With hybrid DFT (HSE06), we obtain for Cu1 F5 Mo1 (C2/c, monoclinic) a highest magnetic moment on any atom of 1.68 μB and a saturation magnetic polarisation J$_s$ of 0.00 T.

With DFT (r2SCAN), we obtain for O4 Pt1 Zn2 (Imma, orthorhombic) an E$_f$ of -1.22 eV atom⁻¹.

Calculations on Bi4 Ni1 Sc1 Zn3 (P1, triclinic) with r²SCAN+rVV10 yield an E$_f$ of -0.22 eV atom⁻¹.

Calculations on Sn7Ge3 (P1) with DFT (r2SCAN) yield a cell volume per atom of 31.3 Å3/atom.

Calculations on Cr2 In1 Ti1 (Pmma, orthorhombic) with DFT (r2SCAN) yield a calculated E$_g$ of 0.00 eV.

Calculations on Fe3 Nb2 Si1 (P6$_3$/mmc, hexagonal) with DFT (r2SCAN) yield a highest magnetic moment on any atom of 2.29 μB, a saturation magnetic polarisation J$_s$ of 0.00 T, a Fermi-level spin polarization magnitude of 0.00 % and a FM stabilisation energy against the most favourable competing order of -23 meV per magnetic atom.

Calculations on Bi1 Cd1 Ga1 Se1 (P6$_3$mc, hexagonal) with r²SCAN+rVV10 yield a B$_0$ of 48 GPa.

With DFT (r2SCAN), we obtain for Al1 Li1 O8 Se2(001) (C2, monoclinic) a surface energy per unit area of 0.36 J/m^2.